Crystal  Symmetry  Case  Theory  Remark  Result  experimental value
Y2NiP (yttrium nickel phosphide)  Amm2  -  PBEsol  -  theoretical energy band gap 0.0 eV  -
BaZnCd3 intermetallic  I4mm  lattice fixed to that of BaZnIn3  HSE06  without LO-TO splitting  highest phonon wavenumber at q = 0 (without LO–TO splitting) 128 1/cm  -
Be3Cd3SeTe5  P3m1  -  PBEsol  -  elastic Debye temperature θ_D 206.9 K  -
La2NiSi3 (lanthanum nickel silicide)  Pmm2  lattice fixed to that of Sr2NiSi3  HSE06  -  N(E) within ~0.2 eV of E_F 0.451 states/eV per atom  -
In2CO  R-3m  -  PBEsol  -  N(E) within ~0.2 eV of E_F 0.128 states/eV per atom  -
Sn2PbSiO8  Cmmm  lattice fixed to that of Sn2GeSiO8  r2SCAN  -  average nearest-neighbor distance 1.856 Å; average distance from the Pb site to its 6 nearest neighbors 2.075 Å  -
Cs2CaCl2I2  I4/mmm  -  OFR2  -  volume 39 Å³ per atom  -
BaIr2P2 (barium iridium phosphide)  I4/mmm  -  PBEsol  -  intrinsic resistivity at 300 K 36 μΩ cm  -
CaPdAlSi2 (calcium palladium aluminum silicide)  I-4m2  (100) biaxial strain, ε = +1.2%  HSE06  -  volume 18 Å³ per atom  -
Pd4Zn3Al  I4/mmm  -  HSE06  -  theoretical energy band gap 0.0 eV  -
Ti3Fe2Ga3 intermetallic  P-62m  -  BEEF-vdW  -  ΔH_f -0.4 eV per atom  -
Ta2AlC (tantalum aluminum carbide)  R3m  -  PBEsol  -  minimum optical phonon frequency ω_min at the Γ point (imaginary modes negative) 137.8 1/cm; basal-plane resistivity due to electron-phonon scattering at 300 K 9.431 μΩ cm; c-axis ρ_e-ph at 300 K 56.58 μΩ cm; electron-phonon coupling strength λ 0.307; mean free path l_e of conduction electrons at 300 K 10.77 nm  Ta2AlC (P63/mmc): resistivity 25.6 μΩ cm (ceramic)